[r²SCANh] omeiite (OsAs2) (space group Pnnm): energy of formation = -0.34 eV per atom
[r²SCANh] Be1 Cu1 Na1 S4 Sn1 (space group No. 82): energy of formation = -0.80 eV per atom
[r²SCAN+rVV10] InAsSe3 (space group R-3): energy of formation = -0.31 eV per atom
[DFT-HSE06] NaAgAl2F8 (space group P21/c): energy of formation = -3.17 eV per atom
[DFT-r2SCAN] chromium titanium nitride (CrTi2N3) (space group No. 12): energy of formation = -1.53 eV per atom
[DFT-r2SCAN] MgTaRu2 intermetallic (space group No. 225): energy of formation = -0.39 eV per atom
[DFT-r2SCAN] Nb4Mo7Au6Si20 (space group I4/mmm): energy of formation = -0.37 eV per atom
[DFT-r2SCAN] As8 K8 O31 Sn4 (space group No. 143), ISPIN = 1: energy of formation = -1.72 eV per atom